DFT results

When CdCo3O4 (P3m1, trigonal) is calculated with HSE06 hybrid DFT, the total magnetic moment per atom is 1.12 μ_B/atom.
We ran DFT (PBEsol) on NbMoO5 (Amm2, orthorhombic) (cell parameters taken from VMoO5) and found that its total magnetic moment per atom is 0.07 μ_B/atom.
We ran r2SCAN meta-GGA on PrZn5 (P6/mmm) and found that its total magnetic moment per atom is 0.40 μ_B/atom.
When CeB6 (Pm-3m) is calculated with r2SCAN meta-GGA, the total magnetic moment per atom is 0.14 μ_B/atom.
We ran LAK on Be2Ti (Fd-3m, cubic) (at 9 GPa) and found that its total magnetic moment per atom is 0.40 μ_B/atom.
When Fe2Ni (C2/m) is calculated with DFT (PBEsol), the total magnetic moment per atom is 1.78 μ_B/atom.
We ran DFT-LDA on Fe4N (Pm-3m, cubic) and found that its total magnetic moment per atom is 1.26 μ_B/atom. As measured, it has a saturation moment per atom of 1.78 μB (0 K, absolute saturation).
When VNi5Co4 (P4/mmm, tetragonal) is calculated with revPBE, the total magnetic moment per atom is 0.83 μ_B/atom.
When PdCo (P3m1, trigonal) is calculated with r2SCAN meta-GGA, the total magnetic moment per atom is 1.11 μ_B/atom. Measurements on PdCo (Fm-3m) find a saturation moment per atom of 1.16 μB (extrapolated to 0 K and infinite field, magnetic induction).
When InVO2 (Fd-3m, cubic) is calculated with PBE+U, the total magnetic moment per atom is 0.50 μ_B/atom.
When Ru2Co3Au3 (P4mm, tetragonal) (uniaxial strain ε = +2% along [100]) is calculated with RPBE, the total magnetic moment per atom is 1.00 μ_B/atom.
We ran PBE+U on PbNi3Sn4O12 (Im-3) and found that its total magnetic moment per atom is 0.30 μ_B/atom.
When sarcopside Fe3P2O8 (P21/c) is calculated with r2SCAN meta-GGA, the total magnetic moment per atom is 0.00 μ_B/atom.
We ran DFT (PBE) on Cr2F5 (C2/c, monoclinic) (uniaxial strain ε = -1.5% along [010]) and found that its total magnetic moment per atom is 1.00 μ_B/atom.
When CsKMoF6 (F-43m, cubic) (under uniaxial strain of +2.4% in the [111] direction, other dimensions fixed) is calculated with DFT-LDA, the total magnetic moment per atom is 0.22 μ_B/atom.
When Na2FeCdAs2 (P-4m2, tetragonal) (opposite spins on successive (110) layers) is calculated with DFT (PBEsol), the total magnetic moment per atom is 0.00 μ_B/atom.
We ran DFT-LDA on MnSnCl6 (R3) (+1% biaxial strain in the (0001) plane) and found that its total magnetic moment per atom is 0.62 μ_B/atom.
When CoNiGe2 (Pmm2, orthorhombic) is calculated with DFT (PBEsol), the total magnetic moment per atom is 0.09 μ_B/atom.
We ran r2SCAN meta-GGA on PdNiAg2 (Pmmm) (+0.8% biaxial strain in the (010) plane) and found that its total magnetic moment per atom is 0.21 μ_B/atom.
When RuRh2Co3 (P3m1, trigonal) is calculated with DFT (PBE), the total magnetic moment per atom is 0.86 μ_B/atom.
We ran AM05 on LiFe2CuO6 (R32, rhombohedral) (remark: not the ground state) and found that its total magnetic moment per atom is 0.54 μ_B/atom.
When CsNi2F5 (Imma, orthorhombic) is calculated with r2SCAN meta-GGA, the total magnetic moment per atom is 0.00 μ_B/atom.
We ran DFT (PBE) on CsLiCoF4 (P4/mmm) (remark: not the ground state) and found that its total magnetic moment per atom is 0.43 μ_B/atom.
We ran PBE+U on Sr4CuCrO6 (Cmcm, orthorhombic) and found that its total magnetic moment per atom is 0.00 μ_B/atom.